Computed values

Calculations on HfZrSn2S4Se4 in C2/m with BEEF-vdW (remark: doubtful: it includes the strain energy of another functional's geometry) yield an E_form of -0.87 eV/atom. Calculations on C7H6N4S in P-1 with r2SCAN+D3(BJ) yield an E_form of 0.08 eV/atom. With r2SCAN meta-GGA, we obtain for PbHgTe2 in P4/mmm an E_form of -0.05 eV/atom. Calculations on MoRu4Co3 in Cmm2 with r2SCAN meta-GGA yield an E_form of 0.14 eV/atom. Calculations on RhAu5 in C2/m with LAK (remark: doubtful: it includes the strain energy of another functional's geometry) yield an E_form of 0.13 eV/atom. Calculations on Hf2Mn3Fe in R-3m with optPBE-vdW (remark: doubtful: it includes the strain energy of another functional's geometry) yield an E_form of -0.29 eV/atom. With r2SCAN meta-GGA, we obtain for η-AuSn4 in Ccce (started as Aea2) an E_form of 0.03 eV/atom. Experiment gives AuSn4 (η, Aea2) a formation enthalpy of -38.7 kJ/mol (273 K). With SCAN+rVV10, we obtain for RbMnSe2 in I-4m2 an E_form of -0.93 eV/atom. With r2SCAN meta-GGA, we obtain for InAu2Sb in P21/m an E_form of -0.13 eV/atom. Calculations on Ba3Ga2Ge2 in Immm with SCAN+rVV10 (remark: doubtful: it includes the strain energy of another functional's geometry) yield an E_form of -0.66 eV/atom. Calculations on MnFe2PtNi2 in C2/m with DFT (PBEsol) yield an E_form of -0.06 eV/atom. With MACE-MPA-0 (machine-learned potential), we obtain for Mn2P in I4/mcm an E_form of -0.36 eV/atom. With DFT-LDA, we obtain for Pd4AuCuSn4 in Pm (remark: doubtful: it includes the strain energy of another functional's geometry) an E_form of -0.37 eV/atom. Calculations on SrPtAg4 in P-6m2 with SevenNet-l3i5 (machine-learned potential) yield an E_form of -0.25 eV/atom. Calculations on Mo2Cr2C3 in C2/m with HSE06 hybrid DFT (remark: doubtful: it includes the strain energy of another functional's geometry) yield an E_form of 0.30 eV/atom. Calculations on B2Al2NP3 in P3m1 with DFT (PBEsol) yield an E_form of -0.46 eV/atom.